Simulation summary

When an As substitutional on O in glassy O66.67Si33.33 (averaged across sites, EF - E_VBM = 0 eV, reservoirs: black arsenic and O2 molecules) is calculated with r²SCAN (remark: the same calculation in HSE06 failed its lab check; a learned potential made the glass), the defect formation enthalpy in charge state +1 is 4.78 eV, the defect formation enthalpy in charge state 0 is 6.55 eV and the defect formation enthalpy in charge state -1 is 10.74 eV.
We ran r²SCAN on a Nb substitutional on Si in glassy Hf16.67O66.67Si16.67 (site-averaged, EF at the VBM, referenced to bcc Nb and elemental Si) (remark: the same calculation in HSE06 failed its lab check; a learned potential made the glass) and found that its defect formation enthalpy in charge state +1 is -1.39 eV, its defect formation enthalpy in charge state 0 is 1.77 eV and its defect formation enthalpy in charge state -1 is 5.63 eV.
We ran r²SCAN on a native O interstitial in glassy Ge33.33O66.67 (site-averaged, electron reservoir at the VBM and atomic reservoir of O2 molecules) (remark: the same calculation in HSE06 failed its lab check; a learned potential made the glass) and found that its defect formation enthalpy in charge state +1 is 0.34 eV, its defect formation enthalpy in charge state 0 is 1.06 eV, its defect formation enthalpy in charge state -1 is 3.63 eV and its defect formation enthalpy in charge state -2 is 5.74 eV.
When a H substitutional on O in glassy O60Sc40 (site-averaged, electron reservoir at the VBM and atomic reservoirs of H2 and O2 molecules) is calculated with r²SCAN (remark: the same calculation in HSE06 failed its lab check; a learned potential made the glass), the defect formation enthalpy in charge state +1 is 2.08 eV, the defect formation enthalpy in charge state 0 is 6.02 eV and the defect formation enthalpy in charge state -1 is 10.03 eV.